compound & symmetry & case & theory & remark & result \\
\hline
amorphous TiO2 with 4.1 OH per nm² & - & reaction O-H* + Hf(NMe2)4 → O-Hf(NMe2)3* + HNMe2 (Hf(NMe2)4 = tetrakis(dimethylamido)hafnium) at a full inhibitor layer of acetylacetone (enol) (bound by Hacac + OH* → C5H7O2* + H2O; 2.0 per nm²), 1.46 nm² cell, gas at 10 Pa & transition-state theory on optB88-vdW//r²SCAN+rVV10 & not checked against measurements; one patch of a glass that a learned potential made; with estimated vibrations & log10 of the site-normalized net reaction rate in s⁻¹ at 150 °C, with competing channels neglected 0.8; log10 of the site-normalized net reaction rate in s⁻¹ at 250 °C, with competing channels neglected -0.7; log10 of the site-normalized net reaction rate in s⁻¹ at 350 °C, with competing channels neglected -1.7 \\
CO-covered Si-terminated PtSi(011) (cell axes b < a < c) & - & slab cell with a surface area of 1.58 nm² & rev-vdW-DF2 & - & work function for an areal density of 0.6 adsorbates per nm² 4.97 eV; mean Bader charge per adsorbate at 0.6 per nm² -0.48 e; work function for an areal density of 2.5 adsorbates per nm² 4.82 eV; mean Bader charge per adsorbate at 2.5 per nm² -0.50 e; work function for an areal density of 5.1 adsorbates per nm² 4.72 eV; mean Bader charge per adsorbate at 5.1 per nm² -0.53 e \\
formation of [Ni(C2H8N2)2(H2O)2]²⁺ from [Ni(C2H8N2)(H2O)4]²⁺ and C2H8N2 with release of 2 H2O in aqueous solution & - & ligand, in any protonation state: ethylenediamine & ωB97M-V/SMD//B3LYP-D4 with no outer waters & this method missed its lab check; the method's mean absolute error on like measurements is 8.1 log units & log K for binding at 25 °C 11.8; ΔG° of reaction at 25 °C -67.5 kJ mol⁻¹ \\
TiN (100), bare & - & reaction [C4H10O3P]* + Ru(PhEt)(Et-chd) → [C4H10O3P]Ru(PhEt)* + Et-chd (Ru(PhEt)(Et-chd) = (1-ethyl-1,4-cyclohexadiene)(ethylbenzene)ruthenium) at a full inhibitor layer of butylphosphonic acid (bound by BuPO3H2 → PC4H10O3* + ½ H2; 5.6 per nm²), less one molecule per cell,, 1.78 nm² supercell, gas pressure 10 Pa & transition-state theory on optB88-vdW//r²SCAN+rVV10 & not checked against measurements; from a constrained structure, not a true saddle; with estimated vibrations & log10 of the reaction probability per surface collision at 250 °C -53.3 \\
a-Al2O3 (7.2 OH/nm²) & - & MoCl5 adsorbed on a full inhibitor layer of bis(dimethylamino)dimethylsilane (bound by SiMe2(NMe2)2 + H* → SiC4H12N* + C2H7N; 1.8 per nm²), in-plane cell area 1.11 nm² & rev-vdW-DF2//r²SCAN+rVV10 & not checked against measurements; it binds more strongly between the inhibitors; one patch of a glass that a learned potential made; the slab has a lower form & adsorption energy for molecular (undissociated) adsorption, negative if favorable -0.62 eV \\
amorphous In-Ga-Zn oxide (In:Ga:Zn = 3:2:1) & - & Ga atom (bonded to 4 O; 3.70 Å from the defect) at an O vacancy (charge +2; the missing O was bonded to 3 In and 1 Ga; nearest metals In at 2.1 Å, In at 2.5 Å, In at 2.5 Å, Ga at 2.8 Å and Ga at 3.7 Å) & r2SCAN & such values missed their lab check; a learned potential made the glass & C_Q(⁷¹Ga) -19.5 MHz; asymmetry parameter of the nuclear quadrupole interaction 0.14 \\
wurtzite Al0.75Sc0.25N doped with 16.7% Ga on the cation sites & - & zero stress, single Al28Sc12Ga8N48 SQS, monodomain state & r²SCAN+rVV10 & - & clamped-ion piezoelectric constant e33 -0.60 C m⁻²; internal-strain term of e33 2.62 C m⁻²; elastic stiffness coefficient C33, clamped-ion contribution 391 GPa \\
B1 MgO & - & interstitial H atom (H_i), charge -1, atom: O with 6 Mg at 1.97 to 2.24 Å, 2.1 Å from the defect & r²SCAN ΔSCF & such values missed their lab check & O 1s core-level shift relative to the perfect crystal -1.29 eV; O 1s BE shift due to initial-state effects, relative to the perfect lattice -1.20 eV; ΔEB(O 1s) due to final-state effects (vs. the pristine host) -0.09 eV \\
gas-phase reaction HfCl2(OiPr)2 → HfCl(OiPr)2 + Cl & - & - & PBE0-D3(BJ) & - & reactant Hf-Cl distance to the leaving group 2.352 Å; total Wiberg-Mayer bond index to the leaving ligand 0.93; relaxed stretching force constant of the bond being broken 224 N/m; Bader fragment charge of the leaving ligand before dissociation -0.68 e; De to unrelaxed fragments 540 kJ mol⁻¹ \\
amorphous Ga-Zn oxide (Ga:Zn = 1:1) & - & O atom (bonded to 1 Ga and 2 Zn; 3.55 Å from the defect) at interstitial H (charge -1; as a hydroxyl; nearest metals Ga at 2.3 Å, Zn at 2.5 Å, Zn at 2.8 Å, Zn at 2.9 Å and Zn at 3.0 Å) & HSE06 on r²SCAN geometries & such values missed their lab check; a learned potential made the glass; metals trap two of the electrons, and in HSE06 such forms are almost never as stable as charge +1; includes a lasting rearrangement of the glass & ¹⁷O C_Q 4.35 MHz \\
I(ads) on Ru(0001) predosed with I to 5.9 atoms per nm² & - & slab cell with a surface area of 1.02 nm² & rev-vdW-DF2 & - & q_Bader(ads) -0.31 e; work-function difference between the surface with and without the adsorbate 0.18 eV; upper end of the adsorbate's harmonic vibrational spectrum 114 cm⁻¹ \\
Rh & Fm-3m & interstitial H at the 1/2⟨110⟩ edge dislocation, Burgers vector 1/2⟨110⟩, line along ⟨112⟩, glide plane (111), one defect per 9.3 Å of line & RPBE on PBEsol geometries & the same calculation in r2SCAN missed its lab check in other metals & dislocation binding energy Eb (Eb > 0 means attraction) 0.21 eV \\
gaseous Re(OH)4⁺ & - & singlet, cation of: tetrahydroxorhenium & r²SCAN-D4//ωB97X-D3(BJ) & - & E(triplet) − E(singlet) 0.33 eV \\
cubic diamond (C) & - & interstitial B atom (B_i), defects of charge -1 at 1×10²⁰ cm⁻³, 300 K, single-mode relaxation time approximation, no scattering by free electrons or holes & PBEsol (partly with r²SCAN force constants) + T-matrix and Boltzmann transport & the same calculation in r2SCAN missed its lab check on dopants that give free carriers; from a small supercell, whose images affect the defect strongly & frequency up to which the spectral thermal conductivity integrates to 50% of κ_lat 5.8 THz; phonon mean free path ℓ at which the normalised accumulated κ is 50% 1800 nm \\
wet-etch step in which aqueous NH2O⁻ breaks the Si-O bond of the SiO2 cluster model Si(OSiH3)F2-OSiH3 & - & 3 additional explicit water molecules, 1 M etchant, associative mechanism & LC-ωPBE-D3(BJ)/SMD//B3LYP-D4 & this method missed its lab check & Gibbs free energy of the reactant complex relative to the separated reactants at 25 °C 28.7 kJ mol⁻¹; free energy of TS1 (Si–O formation with H transfer) relative to the isolated reactants at 25 °C 31.7 kJ mol⁻¹; Gibbs energy change from the separated reactants to the first intermediate (adduct) at 25 °C -59.2 kJ mol⁻¹; ΔG of TS2 vs. separated reactants (Si–O formation, 25 °C) -15.9 kJ mol⁻¹; second-intermediate free energy referenced to the free reactants (adduct, 25 °C) -40.2 kJ mol⁻¹; ΔG‡ for Si-O bond cleavage via TS3 measured from the separated reactants at 25 °C 8.1 kJ mol⁻¹ \\
the aqueous cleavage of the Si-Si bond of SiH(GeH3)(SiH3)-SiH3 (a cluster model of SiGe) by HF2⁻ & - & 3 further explicit waters, etchant at 1 mol/L, associative path & LC-ωPBE-D3(BJ)/SMD//B3LYP-D4 & this method missed its lab check; the change with temperature is unreliable & log10(k_Eyring/s⁻¹) per bond at 80 °C with 1 mol/L etchant -8.9 \\
zircon-type HfSiO4 & - & complex formed by an interstitial H atom and an O-site vacancy (H_i–V_O), charge -2, spin 1/2, about C1 symmetry, nucleus: Si with 4 O at 1.58 to 1.64 Å, 3.23 Å from the atom with the most spin & r²SCAN on HSE06 geometries & the isotropic part lacks core polarization & isotropic hyperfine constant a(²⁹Si) -13.9 MHz; A_dip(²⁹Si) (A∥ = A_iso + 2A_dip) -1.03 MHz \\
reaction Mo((CH3)3CN)2N* → Mo((CH3)3CN)N* + (CH3)3CN* on Mo/N-terminated β-Mo2N(001) & - & - & r²SCAN+rVV10//rev-vdW-DF2 & the same calculation in rev-vdW-DF2 missed its lab check; the program warned about an electronic state; the saddle has no imaginary mode on a rigid slab & forward activation barrier from the adsorbed reactant 1.00 eV \\
H-covered 4H-SiC(0001) with bilayer steps & - & reaction SiH3(g) + H* → SiH4(g) (abstraction by a radical) at a surface C atom at a step's edge, 2.62 nm² cell & transition-state theory on RPBE//r²SCAN+rVV10 & r2SCAN+rVV10 missed its lab check on barriers; a barrierless path may exist & log10 of the number of barrier crossings per second per free site from the gas at 1 Torr, 1100 °C 1.0; log10 of the number of barrier crossings per second per free site from the gas at 1 Torr, 1350 °C 1.6; log10 of the number of barrier crossings per second per free site from the gas at 1 Torr, 1600 °C 2.0 \\
cubic Pt & Fm-3m & S on Pt's site at the coherent twin boundary on (111) & r2SCAN & not checked against measurements; a lower structure may be missing & segregation energy at the site closest to the fault plane (negative = bound) -0.153 eV \\
gas-phase dissociation AlH2(NHMe) → AlH2 + NHMe & - & - & PBE0-D3(BJ)//ωB97X-D3(BJ) & not checked against measurements & energy required to break the bond at T = 0 K 4.11 eV \\
an extra O atom in amorphous Ta4N5 & - & in one cell, at the highest saddle of the easiest endless path, with nearby atoms Ta 1.96, Ta 1.96, Ta 2.07 Å away, without zero-point energy & RPBE on rescaled r²SCAN geometries & not checked against measurements; for H in metallic glasses such barriers are mostly above the measured ones; a learned potential made the glass & activation energy Qp for permeation from gaseous triplet O2 on a per-atom basis -0.52 eV; Ea,diff 2.75 eV \\
the reaction Ta(CH3)2(NH2)Cl2* → Ta(CH3)(NH2)Cl2* + CH3* on N-terminated ε-TaN(10-11) & - & - & r²SCAN+rVV10//rev-vdW-DF2 & this method puts whole depositions too far uphill & reaction energy with each species adsorbed separately -1.08 eV \\
a-SiO2 (4.1 OH/nm²) & - & etch step (*O)SiF3 + PF5(g) → *OPF4 + SiF4(g) (PF5 breaking the last Si-O back bond; once the site has reacted with 2 HF), at the Si atom initially coordinated to three F at 1.56, 1.57 and 1.57 Å and one O at 1.60 Å, breaking the 1.60 Å bond, 1.45 nm² supercell & r²SCAN+rVV10 & one patch of a glass that a learned potential made; one site of one small amorphous model; the surface is metastable, as it has a lower form & HOMO level of the slab before the etch step (E_vac = 0) -8.19 eV; vacuum-aligned LUMO level of the starting slab -1.76 eV; change in surface-normal dipole per cell at the TS vs. the pre-reaction surface (outward positive) -0.14 e Å \\